crystalline InF$_{3}$ [R-3c], etch reaction InF3(s) + en(g) → InF3(en)(g) (en = ethylenediamine) by RPBE//r2SCAN+rVV10 (remark: only r2SCAN+rVV10 has a lab check's verdict) → overall ΔE per removed atom 0.39 eV
F-terminated m-ZrO$_{2}$($\bar{1}$11) (18.0 F nm⁻²), reaction Zr* + 4 F* + 2 HCl(g) → Zr vacancy + ZrF2Cl2(g) + 2 HF(g) at a top Zr atom (originally bonded to 6 F; already out on the surface, 6.4 Å from its lattice site), rebuilt surface, 1.33 nm² simulation cell by RPBE//r2SCAN+rVV10 (remark: r2SCAN+rVV10 missed its lab check on which materials etch; the surface has many rebuilt forms, and lower ones may exist; the surface is metastable, as it has a lower form) → overall ΔE per removed atom 1.38 eV
GaF3(01-12) at its fivefold site, reaction Ga* + 3 F* + SiH4(g) → Ga vacancy + GaHF2(g) + SiH3F(g) at a top Ga atom (originally bonded to 5 F), 2.01 nm² cell by rev-vdW-DF2//r2SCAN+rVV10 (remark: r2SCAN+rVV10 missed its lab check on which materials etch) → overall ΔE per removed atom 2.89 eV
ZnF2(110) with one added ZnF2 unit, reaction Zn* + 2 F* + 2 H(Me2amd)(g) → Zn(Me2amd)2(g) + 2 HF(g) (Me2amd = N,N'-dimethylacetamidinate) at the added Zn atom (originally bonded to 5 F), 1.65 nm² cell by r2SCAN+rVV10 (remark: this method missed its lab check on which materials etch) → overall ΔE per removed atom 2.49 eV